RPBE gives the fcc Cu(111) / 4 atomic planes of Mo2N (fcc metal with ordered N in half of its octahedral holes)(001) / fcc Cu(111) junction (bottom layer first, near-coincidence cell with 10, 3 and 10 surface unit cells, strain no more than 2%, twist angles between neighbouring crystals' close-packed directions θ_1 = 14°, θ_2 = 14°, leads mutually twinned) (remark: the same calculation in r2SCAN missed its lab check; an idealized interface) a W_ad between the Mo2N and the upper Cu of 1.74 J/m2.
r2SCAN meta-GGA predicts that the Ru/TiN/Ru junction in which hcp Ru(0001) electrodes sandwich 7 atomic planes of rock-salt TiN(111) with Ti termination (stacking sequence from the bottom, 9:7:9 surface-cell match, coherency strain at most 1.6%, relative azimuthal rotation of close-packed rows between neighbours 19° then 19°) (remark: this method missed its lab check; an idealized interface) has a W_ad between the TiN and the upper Ru of 5.13 J/m2.
RPBE gives the fcc Rh(111) / 4 atomic planes of Mo2N (fcc metal with ordered N in half of its octahedral holes)(001) / fcc Rh(111) junction (listed from the bottom up, matched at 15:5:15 surface cells, strained by up to 2.5%, each crystal's close-packed rows turned from the last one's by 4° then 4°, the two leads twinned) (remark: the same calculation in r2SCAN missed its lab check; an idealized interface) a W_ad between the Mo2N and the upper Rh of 2.77 J/m2.
DFT (PBEsol) gives hcp Ru(0001) (bottom) / TiSi(010) in the FeB structure (top) (stack given from the bottom upwards, 15:3 matched surface cells, coherency strain up to 1.6%, azimuthal misorientation 8° between successive crystals' close-packed rows) (remark: the same calculation in r2SCAN missed its lab check; an idealized interface) a work of adhesion between lower ruthenium and upper TiSi of 4.62 J/m2.
r2SCAN meta-GGA gives the bcc Mo(110) / Ti-terminated Mn5Si3-type Ti5Si3(10-10) junction (stack given from the bottom upwards, 11:2 matched surface cells, coherency strain up to 1.1%, azimuthal misorientation 8° between successive crystals' close-packed rows) (remark: this method missed its lab check; an idealized interface) a work of adhesion between lower molybdenum and upper Ti5Si3 of 4.10 J/m2.
rev-vdW-DF2 gives the coherent interface of Cu(111) with two sheets of h-BN (periodic interface cell with 1:1 surface cells, 0° between the lattices, BN strain 0.7% × 0.7%) (remark: the same calculation in r2SCAN missed its lab check; an idealized interface) a work of adhesion, W_ad of 0.40 J/m2.
RPBE gives the fcc Cu(111) / Zr-terminated CrB-type ZrSi(010) junction (ordered bottom → top, 15:6 lateral supercell, strained ≤1.5%, close-packed directions in parallel) (remark: the same calculation in r2SCAN missed its lab check; an idealized interface) a work of adhesion between lower copper and upper ZrSi of 1.94 J/m2.
RPBE predicts that the hcp Ru(0001) / D513 Ni2Al3(11-20) junction (listed from the bottom up, matched at 11:2 surface cells, strained by up to 2.3%, each crystal's close-packed rows turned from the last one's by 2°) (remark: the same calculation in r2SCAN missed its lab check; an idealized interface) has a work of adhesion between lower ruthenium and upper Ni2Al3 of 3.33 J/m2.